DFT results

## a-InGaZnO4 (cooling rate 270 K/ps), O atom (neighbours Ga at 1.82 Å (which has 4 O), Ga at 1.86 Å (4 O), Zn at 1.98 Å (5 O); 3.28 Å from the defect) at an O vacancy (charge 0; the missing O was bonded to 2 In and 2 Zn; nearest metals In at 1.4 Å, Zn at 2.0 Å, Zn at 2.0 Å, Zn at 3.3 Å and Ga at 3.3 Å), broadened by 1 eV, energy scale aligned to the experimental peak of ZnO
r2SCAN with half a core hole results
remark: such values missed their lab check; a learned potential made the glass; the structure isn't a minimum in HSE06; includes a lasting rearrangement of the glass
onset energy of the oxygen K-edge NEXAFS spectrum at the 0.25 Mb level: 533.28 eV
centroid energy of the O K-edge absorption spectrum between 528 and 548 eV: 539.34 eV
position of the 1st of 3 absorption peaks at the O K edge: 538.3 eV
O K-edge XAS peak position (peak 2 of 3): 544.5 eV
O K-edge absorption peak energy (3rd of 3 peaks): 546.7 eV

## amorphous In-Zn mixed oxide with a molar In-to-Zn ratio of 1:5, O atom (neighbours Zn at 1.84 Å (which has 3 O), Zn at 1.96 Å (4 O), Zn at 1.99 Å (3 O), Zn at 2.03 Å (4 O); 1.88 Å from the defect) at an O vacancy (charge 0; the missing O was bonded to 1 In and 4 Zn; nearest metals Zn at 1.7 Å, Zn at 1.7 Å, In at 2.3 Å, Zn at 2.3 Å and Zn at 2.4 Å), broadened by 1 eV, energy scale aligned to the experimental peak of ZnO
r2SCAN with half a core hole results
remark: such values missed their lab check; a learned potential made the glass; it may ionize in a larger cell
onset energy of the oxygen K-edge NEXAFS spectrum at the 0.25 Mb level: 531.12 eV
centroid energy of the O K-edge absorption spectrum between 528 and 548 eV: 539.04 eV
position of the 1st of 4 absorption peaks at the O K edge: 532.3 eV
O K-edge XAS peak position (peak 2 of 4): 535.5 eV
O K-edge absorption peak energy (3rd of 4 peaks): 537.5 eV
E_peak (O K-edge XAS, peak 4 of 4): 544.0 eV

## amorphous In-Ga mixed oxide with a molar In-to-Ga ratio of 1:2, O atom (neighbours Ga at 1.83 Å (which has 4 O), Ga at 1.93 Å (5 O), In at 2.11 Å (5 O)), defect-free quenched configuration #7, spectral broadening 1 eV, measured ZnO peak used as the energy calibration standard
r2SCAN with a full core hole results
remark: such values missed their lab check; a learned potential made the glass
onset energy of the oxygen K-edge NEXAFS spectrum at the 0.25 Mb level: 532.26 eV
centroid energy of the O K-edge absorption spectrum between 528 and 548 eV: 538.91 eV
position of the 1st of 4 absorption peaks at the O K edge: 534.3 eV
O K-edge XAS peak position (peak 2 of 4): 537.2 eV
O K-edge absorption peak energy (3rd of 4 peaks): 539.5 eV
E_peak (O K-edge XAS, peak 4 of 4): 545.3 eV

## amorphous indium gallium zinc oxide with an atomic ratio of In:Ga:Zn = 2:3:1, O atom (neighbours Ga at 1.87 Å (which has 4 O), Zn at 1.93 Å (4 O), Zn at 2.00 Å (5 O), In at 2.38 Å (5 O)), defect-free quenched configuration #4, spectral broadening 1 eV, measured ZnO peak used as the energy calibration standard
r2SCAN with half a core hole results
remark: such values missed their lab check; a learned potential made the glass
onset energy of the oxygen K-edge NEXAFS spectrum at the 0.25 Mb level: 532.55 eV
centroid energy of the O K-edge absorption spectrum between 528 and 548 eV: 538.96 eV
position of the 1st of 2 absorption peaks at the O K edge: 536.3 eV
O K-edge XAS peak position (peak 2 of 2): 545.4 eV

## amorphous Ga-Zn oxide (Ga:Zn = 1:1), O atom (of a hydroxyl; neighbours Ga at 1.87 Å (which has 4 O), Zn at 2.00 Å (4 O); H at 0.966 Å; 0.97 Å from the defect) at interstitial H (charge +1; as a hydroxyl; nearest metals Ga at 2.4 Å, Zn at 2.6 Å, Ga at 3.2 Å, Zn at 3.4 Å and Zn at 3.6 Å), 1 eV broadening, energy scale calibrated to ZnO's measured peak
r2SCAN with a full core hole results
remark: such values missed their lab check; a learned potential made the glass; includes a lasting rearrangement of the glass
onset energy of the oxygen K-edge NEXAFS spectrum at the 0.25 Mb level: 533.72 eV
centroid energy of the O K-edge absorption spectrum between 528 and 548 eV: 539.18 eV
O K-edge absorption peak energy (single peak): 536.0 eV

## amorphous In-Ga mixed oxide with a molar In-to-Ga ratio of 3:1, O atom (neighbours In at 2.13 Å (which has 6 O), In at 2.14 Å (6 O), In at 2.14 Å (6 O), In at 2.30 Å (6 O)), defect-free quenched configuration #5, spectral broadening 1 eV, measured ZnO peak used as the energy calibration standard
r2SCAN with a full core hole results
remark: such values missed their lab check; a learned potential made the glass
onset energy of the oxygen K-edge NEXAFS spectrum at the 0.25 Mb level: 531.65 eV
centroid energy of the O K-edge absorption spectrum between 528 and 548 eV: 538.30 eV
position of the 1st of 2 absorption peaks at the O K edge: 533.1 eV
O K-edge XAS peak position (peak 2 of 2): 538.6 eV

## amorphous indium gallium zinc oxide with an atomic ratio of In:Ga:Zn = 1:4:1, O atom (neighbours Ga at 1.83 Å (which has 5 O), Ga at 1.86 Å (4 O), Zn at 2.06 Å (5 O)), defect-free quenched configuration #1, spectral broadening 1 eV, measured ZnO peak used as the energy calibration standard
r2SCAN with half a core hole results
remark: such values missed their lab check; a learned potential made the glass
onset energy of the oxygen K-edge NEXAFS spectrum at the 0.25 Mb level: 532.57 eV
centroid energy of the O K-edge absorption spectrum between 528 and 548 eV: 539.18 eV
position of the 1st of 3 absorption peaks at the O K edge: 535.0 eV
O K-edge XAS peak position (peak 2 of 3): 536.9 eV
O K-edge absorption peak energy (3rd of 3 peaks): 539.9 eV

## amorphous indium gallium zinc oxide with an atomic ratio of In:Ga:Zn = 3:2:1, O atom (of a hydroxyl; neighbours Ga at 1.87 Å (which has 4 O), In at 2.07 Å (6 O); H at 1.019 Å; 1.02 Å from the defect) at interstitial H (charge +1; as a hydroxyl; nearest metals Ga at 2.4 Å, In at 2.6 Å, In at 2.9 Å, In at 2.9 Å and In at 3.1 Å), broadened by 1 eV, energy scale aligned to the experimental peak of ZnO
r2SCAN with a full core hole results
remark: such values missed their lab check; a learned potential made the glass; includes a lasting rearrangement of the glass
onset energy of the oxygen K-edge NEXAFS spectrum at the 0.25 Mb level: 533.31 eV
centroid energy of the O K-edge absorption spectrum between 528 and 548 eV: 539.73 eV
position of the 1st of 2 absorption peaks at the O K edge: 535.9 eV
O K-edge XAS peak position (peak 2 of 2): 539.4 eV

## amorphous In-Ga mixed oxide with a molar In-to-Ga ratio of 1:5, O atom (neighbours Ga at 1.86 Å (which has 5 O), Ga at 1.87 Å (4 O), Ga at 1.90 Å (5 O); 3.82 Å from the defect) at an O vacancy (charge 0; the missing O was bonded to 3 Ga; nearest metals Ga at 1.5 Å, Ga at 1.8 Å, Ga at 2.1 Å, Ga at 3.2 Å and Ga at 3.5 Å), broadened by 1 eV, energy scale aligned to the experimental peak of ZnO
r2SCAN with a full core hole results
remark: such values missed their lab check; a learned potential made the glass
onset energy of the oxygen K-edge NEXAFS spectrum at the 0.25 Mb level: 532.96 eV
centroid energy of the O K-edge absorption spectrum between 528 and 548 eV: 538.84 eV
position of the 1st of 5 absorption peaks at the O K edge: 534.7 eV
O K-edge XAS peak position (peak 2 of 5): 536.2 eV
O K-edge absorption peak energy (3rd of 5 peaks): 537.7 eV
E_peak (O K-edge XAS, peak 4 of 5): 540.0 eV

## amorphous In-Ga mixed oxide with a molar In-to-Ga ratio of 2:1, O atom (neighbours Ga at 1.85 Å (which has 4 O), In at 2.19 Å (5 O), In at 2.20 Å (6 O), In at 2.39 Å (6 O); 2.52 Å from the defect) at an O vacancy (charge +2; the missing O was bonded to 3 In; nearest metals In at 1.8 Å, In at 2.1 Å, In at 2.5 Å, In at 3.3 Å and Ga at 3.3 Å), broadened by 1 eV, energy scale aligned to the experimental peak of ZnO
LAK with a full core hole on r2SCAN geometries results
remark: such values missed their lab check; a learned potential made the glass; includes a lasting rearrangement of the glass
onset energy of the oxygen K-edge NEXAFS spectrum at the 0.25 Mb level: 531.99 eV
centroid energy of the O K-edge absorption spectrum between 528 and 548 eV: 538.48 eV
position of the 1st of 4 absorption peaks at the O K edge: 533.3 eV
O K-edge XAS peak position (peak 2 of 4): 538.5 eV
O K-edge absorption peak energy (3rd of 4 peaks): 541.5 eV
E_peak (O K-edge XAS, peak 4 of 4): 546.9 eV

## amorphous In-Ga mixed oxide with a molar In-to-Ga ratio of 1:1, O atom (neighbours Ga at 1.91 Å (which has 5 O), In at 2.10 Å (5 O), In at 2.12 Å (6 O)), defect-free quenched configuration #8, spectral broadening 1 eV, measured ZnO peak used as the energy calibration standard
r2SCAN with half a core hole results
remark: such values missed their lab check; a learned potential made the glass
onset energy of the oxygen K-edge NEXAFS spectrum at the 0.25 Mb level: 531.51 eV
centroid energy of the O K-edge absorption spectrum between 528 and 548 eV: 538.76 eV
position of the 1st of 4 absorption peaks at the O K edge: 534.6 eV
O K-edge XAS peak position (peak 2 of 4): 537.9 eV
O K-edge absorption peak energy (3rd of 4 peaks): 539.8 eV
E_peak (O K-edge XAS, peak 4 of 4): 543.5 eV

## amorphous indium gallium zinc oxide with an atomic ratio of In:Ga:Zn = 10:1:1, O atom (neighbours Ga at 1.91 Å (which has 5 O), Zn at 2.05 Å (5 O), In at 2.31 Å (6 O), In at 2.57 Å (6 O)), no defects, quench no. 7, restructured to lower energy, spectral broadening 1 eV, energy calibration based on the experimental peak position of ZnO
LAK with a full core hole on r2SCAN geometries results
remark: such values missed their lab check; a learned potential made the glass
onset energy of the oxygen K-edge NEXAFS spectrum at the 0.25 Mb level: 531.64 eV
centroid energy of the O K-edge absorption spectrum between 528 and 548 eV: 538.28 eV
position of the 1st of 4 absorption peaks at the O K edge: 533.4 eV
O K-edge XAS peak position (peak 2 of 4): 537.8 eV
O K-edge absorption peak energy (3rd of 4 peaks): 541.2 eV
E_peak (O K-edge XAS, peak 4 of 4): 546.4 eV

## amorphous indium gallium zinc oxide with an atomic ratio of In:Ga:Zn = 1:3:6, O atom (neighbours Ga at 1.83 Å (which has 4 O), Ga at 1.84 Å (4 O), Zn at 1.99 Å (4 O)), defect-free quenched configuration #7, spectral broadening 1 eV, measured ZnO peak used as the energy calibration standard
r2SCAN with half a core hole results
remark: such values missed their lab check; a learned potential made the glass
onset energy of the oxygen K-edge NEXAFS spectrum at the 0.25 Mb level: 532.98 eV
centroid energy of the O K-edge absorption spectrum between 528 and 548 eV: 539.32 eV
position of the 1st of 3 absorption peaks at the O K edge: 535.1 eV
O K-edge XAS peak position (peak 2 of 3): 536.3 eV
O K-edge absorption peak energy (3rd of 3 peaks): 538.4 eV

## amorphous Ga-Zn mixed oxide with a molar Ga-to-Zn ratio of 1:5, O atom (neighbours Ga at 1.87 Å (which has 4 O), Zn at 1.96 Å (4 O), Zn at 2.02 Å (3 O), Zn at 2.26 Å (4 O); 2.62 Å from the defect) at an O vacancy (charge 0; the missing O was bonded to 1 Ga and 2 Zn; nearest metals Ga at 1.5 Å, Zn at 1.5 Å, Zn at 1.8 Å, Ga at 3.1 Å and Zn at 3.2 Å), broadened by 1 eV, energy scale aligned to the experimental peak of ZnO
LAK with a full core hole on r2SCAN geometries results
remark: such values missed their lab check; a learned potential made the glass
onset energy of the oxygen K-edge NEXAFS spectrum at the 0.25 Mb level: 532.22 eV
centroid energy of the O K-edge absorption spectrum between 528 and 548 eV: 538.65 eV
position of the 1st of 2 absorption peaks at the O K edge: 533.7 eV
O K-edge XAS peak position (peak 2 of 2): 542.2 eV

## amorphous Ga-Zn oxide (Ga:Zn = 5:1), O atom (neighbours Ga at 1.86 Å (which has 4 O), Ga at 1.89 Å (5 O), Zn at 2.04 Å (4 O)), defect-free, quenched sample 2, 1 eV broadening, energy scale calibrated to ZnO's measured peak
r2SCAN with a full core hole results
remark: such values missed their lab check; a learned potential made the glass
onset energy of the oxygen K-edge NEXAFS spectrum at the 0.25 Mb level: 532.49 eV
centroid energy of the O K-edge absorption spectrum between 528 and 548 eV: 538.40 eV
position of the 1st of 2 absorption peaks at the O K edge: 534.1 eV
O K-edge XAS peak position (peak 2 of 2): 540.5 eV

## amorphous indium gallium zinc oxide with an atomic ratio of In:Ga:Zn = 4:2:3, O atom (neighbours In at 2.06 Å (which has 5 O), In at 2.15 Å (6 O), In at 2.25 Å (5 O)), defect-free quenched configuration #6, spectral broadening 1 eV, measured ZnO peak used as the energy calibration standard
r2SCAN with a full core hole results
remark: such values missed their lab check; a learned potential made the glass
onset energy of the oxygen K-edge NEXAFS spectrum at the 0.25 Mb level: 530.96 eV
centroid energy of the O K-edge absorption spectrum between 528 and 548 eV: 538.24 eV
position of the 1st of 5 absorption peaks at the O K edge: 532.9 eV
O K-edge XAS peak position (peak 2 of 5): 536.3 eV
O K-edge absorption peak energy (3rd of 5 peaks): 541.9 eV
E_peak (O K-edge XAS, peak 4 of 5): 544.7 eV

## amorphous indium gallium zinc oxide with an atomic ratio of In:Ga:Zn = 2:1:3, O atom (neighbours Zn at 1.89 Å (which has 4 O), Ga at 2.10 Å (5 O), In at 2.19 Å (5 O), In at 2.37 Å (6 O), Zn at 2.50 Å (5 O)), defect-free quenched configuration #5, spectral broadening 1 eV, measured ZnO peak used as the energy calibration standard
r2SCAN with a full core hole results
remark: such values missed their lab check; a learned potential made the glass
onset energy of the oxygen K-edge NEXAFS spectrum at the 0.25 Mb level: 531.66 eV
centroid energy of the O K-edge absorption spectrum between 528 and 548 eV: 538.45 eV
position of the 1st of 2 absorption peaks at the O K edge: 533.4 eV
O K-edge XAS peak position (peak 2 of 2): 539.7 eV

## amorphous indium gallium zinc oxide with an atomic ratio of In:Ga:Zn = 4:1:1, O atom (neighbours Ga at 1.80 Å (which has 4 O), Ga at 1.91 Å (5 O), In at 2.08 Å (5 O)), defect-free quenched configuration #6, spectral broadening 1 eV, measured ZnO peak used as the energy calibration standard
r2SCAN with half a core hole results
remark: such values missed their lab check; a learned potential made the glass
onset energy of the oxygen K-edge NEXAFS spectrum at the 0.25 Mb level: 532.34 eV
centroid energy of the O K-edge absorption spectrum between 528 and 548 eV: 539.32 eV
position of the 1st of 3 absorption peaks at the O K edge: 535.0 eV
O K-edge XAS peak position (peak 2 of 3): 537.4 eV
O K-edge absorption peak energy (3rd of 3 peaks): 541.0 eV